Simulation summary

α-cristobalite SiO2(101) with 4.9 single silanols per nm², reaction Si-O-H* + Sn(NMe2)4 → Si-O-Sn(NMe2)3* + HNMe2 (next cycle's ligand exchange; following O-H* + SiCl4 → O-SiCl3* + HCl and then O-SiCl3* + H2O → O-SiCl2(OH)* + HCl and then O-SiCl2(OH)* + H2O → O-SiCl(OH)2* + HCl and then O-SiCl(OH)2* + H2O → O-Si(OH)3* + HCl; the grafted Si is bonded to one O of the surface), 1.63 nm² cell | r²SCAN+rVV10 (remark: charges from the smooth valence density) | QTAIM charge on the reacting O atom at the transition state -1.50 e | QTAIM charge on the reacting H atom at the transition state 0.60 e | QTAIM charge on the reacting Sn atom at the transition state 2.11 e | QTAIM charge on the reacting N atom at the transition state -1.25 e